DFT results

Compound & Symmetry & Case & Method & Remark & Defect formation enthalpy ΔH$_f$ [eV] \\
\hline
TaSi2C3 & Cm & neutral Si vacancy (site 2 of 4), 36-atom cell, from the pure elements & GGA-PBEsol & - & 3.35 \\
cesium scandium cadmium bromide (CsScCdBr$_6$) & P312 & neutral Va$_{\mathrm{Br}}$ defect, 27-atom cell, from the pure elements & r²SCAN & - & 3.46 \\
hafnium titanium platinum sulfide (HfTiPtS$_6$) & P3m1 & neutral S$_{\mathrm{Pt}}$ defect, 36-atom cell, from the pure elements & r2SCAN+D3(BJ) & - & 2.80 \\
molybdenum nickel germanide (MoNi$_{14}$Ge) & P4/mmm & neutral Va$_{\mathrm{Ni}}$ defect (site 2 of 5), 32-atom cell, from the pure elements & r²SCAN & doubtful & 1.13 \\